Formula, Space group, Case, Functional, Remark, Width-normalized ballistic conductance [G₀/nm], Ballistic Landauer conductance per cross-sectional area G/A [×10¹⁵ S/m²], Ballistic G/A as a fraction of the bulk value, σ/σ_bulk in the constant relaxation time approximation with τ = τ_bulk, Percentage of ballistic conductance carried by majority-spin electrons [%]
tetragonal AsNb, "I41md, tetragonal", "free-standing 0.69 nm thick (100) film, 4-atomic-layer slab, ordered N adsorption on the top side at a coverage of 2.4 × 10¹⁴ atoms/cm², conduction along [001] at 300 K", r²SCAN, "not checked against measurements; magnetic here, unlike the bulk, perhaps spuriously; functionals differ widely on its moments", 0.708, 0.0791, 3.81, 1.10, 49